First-principles data

We ran DFT-r2SCAN on a (001)-oriented surface of Sc2NO (C2/c, #15) (11.1 Å slab) and found that its work function Φ is 1.60 eV. When a (100)-oriented surface of Ir2Fe (C2/m, #12) (9.3 Å slab) is calculated with HSE12s (remark: not the ground state; doubtful), the work function Φ is 4.77 eV. When the (100) surface of SrRuSb2 (P4/nmm) (10.9 Å film) is calculated with DFT-PBEsol, the work function Φ is 3.97 eV. We ran HSE03 on a (100)-oriented surface of PtCaBa (P4/nmm, #129) (4.7 Å slab) and found that its work function Φ is 2.26 eV. When a (101)-oriented surface of In5Hf4Mg (P4/mmm, #123) (9.2 Å slab) is calculated with DFT-r2SCAN, the work function Φ is 3.79 eV. When a (110) thin film of Co2TiSi (thickness ~8 Å, Rh replacing the outermost Co atoms) is calculated with HSEsol (remark: doubtful), the work function Φ is 4.43 eV. We ran DFT-HSE06 on a (001)-oriented surface of Zn8Pt2Mn (Immm, #71) (10.5 Å slab) (remark: not the ground state) and found that its work function Φ is 4.31 eV. We ran r2SCAN+SOC on a (001)-oriented surface of Ti2Ge (I4/mmm, #139) (14.3 Å slab) and found that its work function Φ is 3.62 eV. When a (010)-oriented surface of Ni2Ti4P3 (Amm2, #38) (5.4 Å slab) is calculated with HSEsol, the work function Φ is 3.59 eV. We ran v2-sregTM on a (010)-oriented surface of SrBaGe2 (Pmc2_1, #26) (6.3 Å slab) and found that its work function Φ is 2.27 eV. We ran DFT-PBEsol on a (10-11)-oriented surface of Co6Nb6Ta (R-3m, #166) (4.2 Å slab) and found that its work function Φ is 4.16 eV. We ran DFT-r2SCAN on a (10-10)-oriented surface of Sc8Te (P-62m, #189) (7.2 Å slab) and found that its work function Φ is 3.40 eV. We ran DFT-r2SCAN on a (100)-oriented surface of Hf6C3N2O (C2/m, #12) (6.8 Å slab) and found that its work function Φ is 2.44 eV. When the (110) surface of Mg2La8In (C2/m) (10.4 Å film) is calculated with r2SCAN+SOC, the work function Φ is 2.78 eV. When a (010)-oriented surface of IrTi4Zr (C2/m, #12) (9.0 Å slab) is calculated with SG4, the work function Φ is 4.09 eV. When a (11-20)-oriented surface of Au2ScYGe2 (P3m1, #156) (4.4 Å slab) is calculated with r2SCAN+D3(BJ)+SOC, the work function Φ is 4.24 eV. When the (11-20) surface of Pd2NiSb6 (P-31m) (13.2 Å film) is calculated with r2SCAN+rVV10, the work function Φ is 4.73 eV. We ran DFT-PBEsol on the (110) surface of TiNiZnIn (F-43m) (6.6 Å film) and found that its work function Φ is 4.57 eV. When a (010)-oriented surface of Ti5Ge (Cmmm, #65) (12.7 Å slab) is calculated with DFT-HSE06, the work function Φ is 4.59 eV. We ran DFT-PBEsol on a (110)-oriented surface of RuNaRb2F6 (Fm-3m, #225) (9.0 Å slab) and found that its work function Φ is 3.93 eV. When a (110)-oriented surface of CrMoV2 (P4/mmm, #123) (6.3 Å slab) is calculated with DFT-HSE06, the work function Φ is 4.80 eV. We ran DFT-HSE06 on a (100) thin film of Ir2TaScCa (film thickness ~9 Å) and found that its work function Φ is 3.40 eV. When a (010)-oriented surface of IrPdTe3 (Cmc2_1, #36) (10.4 Å slab) is calculated with DFT-r2SCAN, the work function Φ is 4.95 eV. We ran DFT-r2SCAN on a (10-11)-oriented surface of Sn4Cu2Ag (R-3m, #166) (7.4 Å slab) and found that its work function Φ is 4.28 eV. When a (101)-oriented surface of Ni2RhSc3 (P4/mmm, #123) (9.0 Å slab) is calculated with SCAN+rVV10, the work function Φ is 3.63 eV. We ran MS1 on a (010)-oriented surface of Au5Sc (C2/m, #12) (4.1 Å slab) and found that its work function Φ is 4.70 eV. We ran r2SCAN+SOC on the (010) surface of ZrMoGe (Pnma) (3.5 Å film) and found that its work function Φ is 3.82 eV. When P substituting for S (site 2 of 2) in a sheet of CuNiS4 (1 in every 24 substituted) is calculated with AM05, the work function Φ is 5.04 eV. When a (100)-oriented surface of NiRb2As2 (Cmcm, #63) (13.5 Å slab) is calculated with DFT-PBEsol, the work function Φ is 2.35 eV. We ran DFT-HSE06 on a (001)-oriented surface of Pt12W (Im-3, #204) (3.7 Å slab) and found that its work function Φ is 5.34 eV. We ran r2SCAN+SOC on a two-dimensional (2D) nanosheet of Sn2NbHfS8 (Pm, #6) (number of layers: 2) (remark: doubtful) and found that its work function Φ is 5.77 eV. We ran r2SCAN+SOC on a (10-10)-oriented surface of MoZr2B6 (P6/mmm, #191) (9.3 Å slab) and found that its work function Φ is 4.12 eV.